Crystal	Space group	System	Functional	Remark	Conduction-band effective mass [m_0]
orthorhombic MgSiN2	Pna21	+1% biaxial strain in the (010) plane	GGA-PBEsol	-	0.35
NbBiPb2O6	Pmm2	-	GGA-PBE	-	0.58
TlKI2	P4/mmm	-	GGA-PBE	doubtful	0.29
SbTiNbO6	P-1	-	GLLB-SC	doubtful	2.64
SnGeS4	I-4	+0.8% axial strain in the [100] direction	GGA-PBEsol	-	0.34
half-Heusler BiCoHf	-	-	mBJ	-	1.39
MoW3S7Se	P3m1	-	GFN1-xTB (tight binding)	doubtful	1.26
YGe2SbTe5	P3m1	external pressure of 1 GPa	rev-vdW-DF2	doubtful	0.25
InScO3	C2/m	fixed ScGaO3 cell	GGA-PBE	-	0.38
AlGa3InP5	R3m	-	GGA-PBEsol	doubtful	0.12
SnC	P3m1	-	GGA-PBE	-	0.09
AlGa2SbAs2	Cm	-1% (001) biaxial strain	DFT-LDA	-	0.05
Mg3Cd2Zn3Te8	Cmm2	-	GGA-PBEsol	-	0.11
WSSe	Cm	+1.6% (100) biaxial strain	DFT-LDA	-	0.47
Zn2Cd3S3Se2	R3m	-	revTPSS	-	0.12
Cd5S3Se2	R3m	-	GGA-PBEsol	-	0.08